orthorhombic Ti3OsSi3 (Cmcm, #63) by r²SCAN => density 6.69 g/cm³, cohesive energy 5.88 eV/atom, states at Fermi level 0.576 per eV per atom